First-principles data

La2Cu4ZnGe3 in P-4m2, no. 115; r2SCAN meta-GGA; La 5d PDOS at EF (states/eV/La atom) 0.70; La 4f PDOS at EF (states/eV/La atom) 0.087; Cu 3d PDOS at EF (states/eV/Cu atom) 0.13; Zn 3d PDOS at EF (states/eV/Zn atom) 0.009; Ge 4s PDOS at EF (states/eV/Ge atom) 0.020; Ge 4p PDOS at EF (states/eV/Ge atom) 0.37
Cu3Ga in P6_3/mmc, no. 194; r2SCAN meta-GGA; absorption cross section per unit volume of a small sphere in water from 400 to 700 nm 25 μm²/μm³; absorption cross section per unit volume of a small sphere in water from 700 to 1350 nm 1.3 μm²/μm³
Cs3RbPu2Br9 in C2/m, no. 12; r2SCAN+U; formation energy per atom -2.02 eV atom⁻¹
HfPt2Zn in Fm-3m, no. 225; r2SCAN meta-GGA; unscreened Drude plasma energy 6.58 eV; lowest plasmon energy ħω_pl 13.66 eV; −ε1/ε2 at 633 nm 2.0; fraction of incident sunlight absorbed by an opaque specimen 31 %; visible transmittance T_vis at a film thickness of 10 nm 61 %; average interband dielectric loss factor ε″ over the 800–2500 nm band 42